Ag$_2$PbGeCl$_6$ (space group R3) was studied in WC, where its theoretical E$_g$ (direct) equals 3.034 eV.
ordered Mg$_{0.4}$Hg$_{0.2}$Zn$_{0.4}$Te (space group R3m) (at 1 GPa) was studied in PBEsol+D3(BJ), where its theoretical E$_g$ (direct) equals 0.747 eV.
ordered In$_{0.5}$Al$_{0.5}$P$_{0.25}$As$_{0.75}$ (space group P3m1) was studied in HSE12+SOC, where its theoretical E$_g$ (direct) equals 1.383 eV.
ordered Mg$_{0.75}$Zn$_{0.25}$O (space group Cmmm) (+1% biaxial strain in the (001) plane) was studied in GW (G0W0 from HSE06), where its theoretical E$_g$ (direct) equals 6.446 eV.